Calculated properties

At the DFT (r2SCAN) level, RhSrBN in No. 129 shows a free-carrier plasma energy without interband screening of 4.43 eV, a lowest unscreened intraband plasma energy over electric-field directions of 0.57 eV, a lowest plasmon energy ħω_pl of 12.70 eV, an absorptance averaged over the solar spectrum in the opaque limit of 47 %, a luminous transmittance T_lum for a 10 nm thin film of 45 % and a bandwidth of hyperbolic dispersion of 1.18 eV. At the r2SCAN+rVV10 level, RhNb5Te12 in C2/m shows an unscreened plasma frequency of 2.62 eV, an RMS Fermi velocity of 4.04 ×10⁵ m/s, a product of resistivity and mean free path of 30.8 ×10⁻¹⁶ Ω m², a ħω_p,min of 0.55 eV, a highest plasma frequency ωp in any direction of 3.26 eV and a resistivity–mean free path product along the best axis of 20.4 ×10⁻¹⁶ Ω m². According to r2SCAN + spin-orbit coupling, Ba2PCl in No. 166 has a spin splitting of the valence band of 0.00 meV, a spin-splitting parameter α of the valence band of 0.00 eV Å, a conduction band spin-splitting energy of 0.00 meV and a spin-splitting strength α in the conduction band of 0.00 eV Å. At the r2SCAN+U level, CaMnGe2O7 in C2 shows a formation energy from the elements of -2.1 eV per atom.